DFT results

Compound & System & Theory & Remark & Binding energy (positive if bound) relative to interstitial H 6.5 Å into the Si (Fermi level at the VBM of Si) [eV] & Binding energy (positive if bound) relative to interstitial H 6.5 Å into the Si (Fermi level at mid-gap of Si) [eV] & Binding energy (positive if bound) relative to interstitial H 6.5 Å into the Si (Fermi level at the CBM of Si) [eV] \\
\hline
Si dangling bond plus H, back-bonded to two Si and one O, near the interface of a Hf$_{0.5}$Zr$_{0.5}$O$_{2}$/SiO$_{2}$ stack on Si(001) & 0.5 Å inside the Si from interface 4, where its bottom (001) surface meets SiO$_{2}$ & r²SCAN & one site in one model; a lower structure may be missing; the same calculation in HSE06 missed its lab check & 2.34 & 2.72 & 2.66 \\